crystal, case, functional, remark, result
N3≡Ga• + NH2 near the polar-face SiO2/GaN interface, "0.6 Å into the GaN from interface 1, the Ga face, (0001), of GaN against SiO2", DFT-r2SCAN, one site in one model; a lower structure may be missing; the passivant also bonds to other atoms; its depth differs with its charge; the same calculation in HSE06 missed its lab check, thermodynamic charge transition level ε(+2/0) referenced to the GaN valence band maximum 0.03 eV
O interstitial near where Al2O3 meets the (0001) face of GaN, "3.8 Å into the amorphous Al2O3 from interface 1, the Ga face, (0001), of GaN against Al2O3, bonded to 2 Al + 1 O at charge 0, bonded to 3 Al at charge -2", DFT-r2SCAN, one site in one model; a metastable level in HSE06; the same calculation in HSE06 missed its lab check, thermodynamic charge transition level ε(0/-1) referenced to the GaN valence band maximum 0.57 eV; thermodynamic charge transition level ε(-1/-2) referenced to the GaN valence band maximum 0.31 eV
V_O near the Al2SiO5/GaN(0001) interface, "0.8 Å into the amorphous Al2SiO5 from interface 1, the Ga face, (0001), of GaN against Al2SiO5, at a site bonded to 2 Al + 1 Ga", DFT-HSE06, one site in one model; a lower structure may be missing; this method missed its lab check, "thermodynamic charge transition level ε(+2/+1) referenced to the GaN valence band maximum 2.48 eV; trap level (+2/+1) below EC of GaN 0.73 eV; ε(+2/+1) − E_VBM, a-Al2SiO5 3.28 eV; (+2/+1) charge transition level below the CBM of amorphous Al2SiO5 2.44 eV"
V_N near the Si3N4/GaN(1-100) interface, "0.5 Å into the GaN from interface 2, at a site bonded to 3 Ga + 1 Si", TASK, one site in one model; includes a wider rearrangement of the stack; involves a charge at which the stack's own anions bond to each other; not converged with the cell's size; the same calculation in HSE06 missed its lab check, thermodynamic charge transition level ε(+3/+1) referenced to the GaN valence band maximum 0.65 eV
V_O near the HfO2/GaN(0001) interface, "3.3 Å into the amorphous HfO2 from interface 1, the Ga face, (0001), of GaN against HfO2, at a site bonded to 4 Hf", DFT-r2SCAN, one site in one model; one charge is only metastable; the defect moves or rebonds away from this site; a lower structure may be missing; the same calculation in HSE06 missed its lab check, thermodynamic charge transition level ε(+2/+1) referenced to the GaN valence band maximum 5.21 eV